We ran GGA-PBEsol on Sc4CO in P2/m (remark: without LO-TO splitting) and found that its highest optical phonon frequency at Γ is 534 cm-1.
When tetragonal Pt<sub>2</sub>YMg in P4/mmm is calculated with GGA-PBEsol (remark: without LO-TO splitting), the highest optical phonon frequency at Γ is 330 cm-1.
We ran DFT-LDA on monoclinic InSeI in C2/m (remark: doubtful: it relaxed to a cell whose proportions differ from the given one's by over 8%; without LO-TO splitting) and found that its highest optical phonon frequency at Γ is 220 cm-1.
We ran r2SCAN+D3(BJ) on trigonal SnTiZrTe<sub>6</sub> in P3m1 (remark: without LO-TO splitting) and found that its highest optical phonon frequency at Γ is 241 cm-1.
When orthorhombic TiLaNO<sub>2</sub> in I2<sub>1</sub>2<sub>1</sub>2<sub>1</sub> is calculated with GGA-PBEsol (remark: without LO-TO splitting), the highest optical phonon frequency at Γ is 849 cm-1.
When NiAs-type MgTe in P6<sub>3</sub>/mmc ((0001) biaxial strain, ε = +1.5%) is calculated with r²SCAN (remark: without LO-TO splitting), the highest optical phonon frequency at Γ is 305 cm-1.
We ran rVV10 on PtS2Cl6 in P-1 (remark: without LO-TO splitting) and found that its highest optical phonon frequency at Γ is 447 cm-1.
When monoclinic ScGe<sub>2</sub>GaSeS<sub>4</sub> in Cm is calculated with GGA-PBEsol (remark: without LO-TO splitting), the highest optical phonon frequency at Γ is 299 cm-1.
We ran MACE-MPA-0 (machine-learned potential) on rhombohedral Y<sub>2</sub>OH<sub>4</sub> in R-3m (remark: without LO-TO splitting) and found that its highest optical phonon frequency at Γ is 1411 cm-1.
When hexagonal Ti<sub>2</sub>MgC in P6<sub>3</sub>/mmc is calculated with GGA-PBEsol (remark: without LO-TO splitting), the highest optical phonon frequency at Γ is 654 cm-1.
When trigonal Mg<sub>2</sub>STe in P3m1 is calculated with PET-OMAD-S (machine-learned potential) (remark: without LO-TO splitting), the highest optical phonon frequency at Γ is 338 cm-1.
When MgBi2O6 in P-31m is calculated with PET-OMAD-S (machine-learned potential) (remark: without LO-TO splitting), the highest optical phonon frequency at Γ is 547 cm-1.